At the LDA level, rutile TiO2 ((101) film clamped to the lattice of WO2, space group P1) (remark: not checked against measurements) shows a strain energy relative to the stress-free cell of 149.9 meV per formula unit, a mean in-plane stress (positive if tensile) of 12.8 GPa, a strain imposed on the film's plane through the basal lattice constant (positive if tensile) of 6.77 % and a strain imposed on the film's plane through lattice constant c (positive if tensile) of -5.62 %.

According to r²SCAN+rVV10, the band of the antisymmetric Si-O stretch of O bonded to two Si (one mode per cell) at the reacting site after the step O-H* + Si(nPr)Cl3 → O-SiCl3* + C3H8 on α-cristobalite SiO2(101) with 4.9 single silanols per nm² (1.6 nm² cell) (remark: the product may have lower forms) has a mean length of the stretching bonds of 1.614 Å and a Cartesian force constant between the bond's two atoms (along the bond) of 27.3 eV/Å².

According to r²SCAN ΔSCF, an O atom (of a hydroxyl; neighbours In at 2.19 Å (which has 6 O), In at 2.19 Å (6 O), In at 2.42 Å (3 O); H at 0.983 Å; 0.98 Å from the defect) at interstitial H (charge -1; as a hydroxyl; nearest metals In at 2.6 Å, In at 2.7 Å, Ga at 2.8 Å, In at 2.8 Å and In at 3.0 Å) in melt-quenched amorphous InGaZnO4 (quench rate 270 K/ps) (remark: a learned potential made the glass; metals trap two of the electrons, and in HSE06 such forms are almost never as stable as charge +1; includes a lasting rearrangement of the glass; without the cell's charged background, about 0.2 eV higher per unit of positive charge) has a core-level O 1s binding-energy shift (relative to its element's mean in the defect-free film) of 1.80 eV.

At the r²SCAN ΔSCF on r²SCAN+rVV10 geometries level, a C atom (bonded to H and 2 O) of intact adsorbed HCOOH on hydroxyl-covered monoclinic HfO2(-111) with OH densities of 2.3 nm⁻² (terminal) and 2.3 nm⁻² (bridging) (coverage = 0.76/nm2) (remark: its lab check passed, but had no case like this; at best metastable, as a reacted form is lower; less sure, as electrons probably drifted into a level that the hole pulls down) shows a core-level C 1s binding energy (from the vacuum level of the adsorbate-free surface, calibrated to one measured line) of 294.43 eV.

According to transition-state theory on r²SCAN+rVV10 with PBEsol's prefactor, a single Rh adatom at an In-substituted A-type step of Rh(111), with every second edge atom replaced by In (remark: this method missed its lab check on barriers; the slab's magnetism may be an artefact; the added element's arrangement is assumed) has a rate per path of hopping along the step's foot (25 °C) of 7.3 s⁻¹, a rate per path of hopping along the step's foot (100 °C) of 1700 s⁻¹, a rate per path of hopping along the step's foot (250 °C) of 820000 s⁻¹ and a rate per path of hopping along the step's foot (400 °C) of 2.5e+07 s⁻¹.

According to HSE06-D3(BJ)//r²SCAN+rVV10, the etch step (*Si)2(*SiH)Si(OH) + HF(g) + HF(g) → (*Si)2(*SiH)SiF + HF(g) + H2O(g) (HF replacing OH, with a second HF as the proton's relay) on Si(100) 2×1 with each dimer OH-capped on one atom and H-capped on the other, the OH-capped atoms all on the same side of the row (A = 1.18 nm² per surface cell) (remark: r2SCAN+rVV10 missed its lab check on barriers; a barrierless path may exist; a higher saddle may lie on the way; the saddle covers only a later part of the step) has an activation barrier (from the adsorbed state) of 0.56 eV, a transition-state energy (relative to the separated reactants) of -0.54 eV and an overall barrier (largest rise from any state to a later one, desorption included) of 0.80 eV.

According to RPBE//r²SCAN+rVV10, the reaction Al* + BBr3(g) → [1 B in Al's place]* + AlBr3(g) at a top Al atom (originally bonded to 3 O) on clean α-Al2O3(0001) surface (A = 1.37 nm² per surface cell) (remark: not checked against measurements) has a reaction energy of the conversion of -2.23 eV.

According to transition-state theory on rev-vdW-DF2//r²SCAN+rVV10, the reaction Hf(NMe2)4 → C8H23HfN4* + H* (by C-H scission; Hf(NMe2)4 = tetrakis(dimethylamido)hafnium) at a full inhibitor layer of benzotriazole (bound by benzotriazole → C6H5N3*; 1.9 per nm²) on bare Ru(0001) (1.57 nm² cell, gas at 10 Pa) (remark: not checked against measurements; with estimated vibrations) has a log10 of the rate constant of the reaction from the adsorbed state in s⁻¹ (250 °C) of 6.8.